First-principles data

| Compound | Case | Method | Remark | Gibbs adsorption energy within the harmonic approximation at 200 °C and 10 Pa [eV] | Gibbs adsorption energy within the harmonic approximation at 300 °C and 10 Pa [eV] | Gibbs adsorption energy within the harmonic approximation at 400 °C and 10 Pa [eV] |
|---|---|---|---|---|---|---|
| ZrI3 at Al-terminated ZrAl3(110) (D0₂₃ phase) | - | optB88-vdW//rev-vdW-DF2 | the same calculation in rev-vdW-DF2 missed its lab check on binding energies | -1.97 | -1.69 | -1.41 |
| Cu(hfac)2 adsorbed on Al/Cu-terminated θ-CuAl2(101) | hfac: hexafluoroacetylacetonate | optB88-vdW//rev-vdW-DF2 | the same calculation in rev-vdW-DF2 missed its lab check on binding energies; a bond is so stretched that an adsorbate may be little more than its pieces; some starts fell apart, so it may be short-lived | -2.81 | -2.52 | -2.23 |
| CH2NH adspecies on the Al termination of NiAl(100) | - | optB88-vdW//rev-vdW-DF2 | the same calculation in rev-vdW-DF2 missed its lab check on binding energies | -1.54 | -1.27 | -1.00 |
| Al(C2H5)Cl2 adsorbed on RuAl(110) exposing both Al and Ru atoms | - | optB88-vdW//rev-vdW-DF2 | the same calculation in rev-vdW-DF2 missed its lab check on binding energies | -0.96 | -0.68 | -0.40 |